Calculated properties

| compound | case | functional | remark | result |
|---|---|---|---|---|
| AlP (F-43m) with Be on 1.56% of the Al sites (3.8×10²⁰ cm⁻³) | periodic array of neutral dopants, at the undoped r2SCAN lattice, no spin-orbit coupling | TASK on r2SCAN geometries | not checked against measurements | band velocity at EF normalised to the undoped value after correction for band folding by the dopant array 0.96; unfolded spectral weight at the Fermi wave vector kF 92 %; beryllium admixture in the band at the Fermi energy 0.9 %; projected weight of the undoped band on the atom to be replaced, at the Fermi surface 0.2 % |
| GaSb (space group F-43m) doped with Ge to 1.1×10²¹ cm⁻³ (6.25% substitution of Sb) | neutral dopant repeated periodically, cell clamped at the dopant-free r2SCAN+rVV10 lattice, SO coupling ignored | TASK on r2SCAN geometries | not checked against measurements | band velocity at EF normalised to the undoped value after correction for band folding by the dopant array 1; unfolded spectral weight at the Fermi wave vector kF 97 %; germanium admixture in the band at the Fermi energy 4.9 %; projected weight of the undoped band on the atom to be replaced, at the Fermi surface 4.8 % |
| AlSb:Si (F-43m, N_Si = 2.7×10²⁰ cm⁻³, 1.56% of Sb sites) | neutral dopant repeated periodically, cell clamped at the dopant-free r2SCAN+rVV10 lattice, SO coupling ignored | r2SCAN | not checked against measurements | band velocity at EF normalised to the undoped value after correction for band folding by the dopant array 0.99; unfolded spectral weight at the Fermi wave vector kF 98 %; silicon admixture in the band at the Fermi energy 1.5 %; projected weight of the undoped band on the atom to be replaced, at the Fermi surface 1.4 % |
| InGaZnO4 (R3m) with I on 2.78% of the O sites (1.4×10²¹ cm⁻³) | crystal with Ga and Zn in separate layers, periodic array of neutral dopants, site beside 1 Ga and 3 Zn, at the undoped r2SCAN lattice, no spin-orbit coupling | LAK on r2SCAN geometries | not checked against measurements | band velocity at EF normalised to the undoped value after correction for band folding by the dopant array 1; unfolded spectral weight at the Fermi wave vector kF 92 %; iodine admixture in the band at the Fermi energy 1.6 %; projected weight of the undoped band on the atom to be replaced, at the Fermi surface 1.2 % |
| GaAlAs₂ (P-4m2) with a substitutional Zn concentration of 6.8×10²⁰/cm³ (6.25% of Al lattice sites) | ordered alloy, neutral dopants in a periodic supercell, undoped r2SCAN lattice parameters, without SOC | r2SCAN | not checked against measurements | band velocity at EF normalised to the undoped value after correction for band folding by the dopant array 0.99; unfolded spectral weight at the Fermi wave vector kF 92 %; zinc admixture in the band at the Fermi energy 2.8 %; projected weight of the undoped band on the atom to be replaced, at the Fermi surface 0.5 % |
| Sb-doped InGaZnO₄ (R3m, 25% of Zn sites substituted, 3.1×10²¹ cm⁻³) | crystal with distinct Ga and Zn layers, neutral supercell doping, frozen undoped r2SCAN lattice, site point group 1, scalar-relativistic (no SOC) | HSE06 on r2SCAN geometries | not checked against measurements; the host is distorted throughout the cell; another form is close in energy, and other methods may prefer it | band velocity at EF normalised to the undoped value after correction for band folding by the dopant array 0.87; unfolded spectral weight at the Fermi wave vector kF 76 %; antimony admixture in the band at the Fermi energy 8.1 %; projected weight of the undoped band on the atom to be replaced, at the Fermi surface 2.0 % |
| SiGe:Be (F-43m, N_Be = 3.7×10²⁰ cm⁻³, 1.56% of Si sites) | ordered alloy, neutral dopants in a periodic supercell, undoped r2SCAN lattice parameters, without SOC | r2SCAN | not checked against measurements | band velocity at EF normalised to the undoped value after correction for band folding by the dopant array 0.97; unfolded spectral weight at the Fermi wave vector kF 75 %; beryllium admixture in the band at the Fermi energy 3.5 %; projected weight of the undoped band on the atom to be replaced, at the Fermi surface 0.6 % |
| ZnTe (F-43m) with As on 1.56% of the Te sites (2.8×10²⁰ cm⁻³) | periodic array of neutral dopants, at the undoped r2SCAN+rVV10 lattice, no spin-orbit coupling | LAK on r2SCAN geometries | not checked against measurements | band velocity at EF normalised to the undoped value after correction for band folding by the dopant array 0.96; unfolded spectral weight at the Fermi wave vector kF 92 %; arsenic admixture in the band at the Fermi energy 3.7 %; projected weight of the undoped band on the atom to be replaced, at the Fermi surface 1.3 % |
| MgZnO₂:In (Pmc2₁, No. 26) with In substituting for 3.12% of the Mg (6.6×10²⁰ cm⁻³) | ordered alloy, neutral dopants in a periodic supercell, undoped r2SCAN lattice parameters, without SOC | TASK on r2SCAN geometries | not checked against measurements; the mass is rough, as the band is strongly mixed | band velocity at EF normalised to the undoped value after correction for band folding by the dopant array 0.89 |